| crystal | system | method | result |
|---|---|---|---|
| the intermediate in the aqueous cleavage of the Ge-Si bond of Ge(SiH3)3-SiH3 (a cluster model of SiGe) by water (helped by NH3) | 3 further explicit waters, etchant at 1 mol/L, direct path with no adduct; at this point: with the bond broken and a new group on the center | ωB97M-V/SMD//B3LYP-D4 | intrinsic atomic orbital charge on the central Ge 0.29 e; intrinsic atomic orbital charge on the leaving Si -0.26 e; Ge-O Wiberg bond order (new bond) 0.71 |
| third saddle point along the reaction coordinate for Ge–Si cleavage by OH⁻ in water (SiGe modeled as a Ge(SiH$_{3}$)(OH)$_{2}$-SiH$_{3}$ cluster) | 4 further explicit waters, etchant at 1 mol/L, associative path; at this point: H transfer | ωB97M-V/SMD//B3LYP-D4 | intrinsic atomic orbital charge on the central Ge 1.29 e; intrinsic atomic orbital charge on the leaving Si -0.04 e |
| fourth transition state in the aqueous oxidation of the Ge-Sn bond of GeF3-SnH3 (a cluster model of GeSn) by H2O2 | 3 further explicit waters, etchant at 1 mol/L, multistep oxidation; at this point: Ge-O forms and O-O breaks | ωB97M-V/SMD//B3LYP-D4 | intrinsic atomic orbital charge on the central Ge 1.08 e; intrinsic atomic orbital charge on the leaving Sn 1.08 e; Ge-O Wiberg bond order (forming bond) 0.35 |